First-principles data

We ran DFT-r2SCAN on V_Ge near the interface of SiO2 on strain-relaxed Si0.25Ge0.75(001) (depth in Si0.25Ge0.75 = 6.1 Å relative to interface 2, first-shell neighbours 3×Ge, 1×Si) (remark: one site in one model; the same calculation in HSE06 missed its lab check) and found that its Et − Ev (0/-1), Si0.25Ge0.75 is 0.01 eV.